With BLYP+D3(BJ)-ATM, we obtain for BeZn₃Te₄ (beryllium zinc telluride) (space group #215) (+3% (001) biaxial strain, out-of-plane dimension fixed) a static εr of 11.5. Calculations on GaBP2 (space group Cm) with r2SCAN+D3(BJ) yield a static εr of 10.6. Calculations on Rb2NaRhI4Br2 (space group C2/m) (at 1 GPa) with r2SCAN yield a static εr of 8.7. Calculations on Sr₂HfPtO₆ (strontium hafnium platinum oxide) (space group #12) with r2SCAN yield a static εr of 18.2.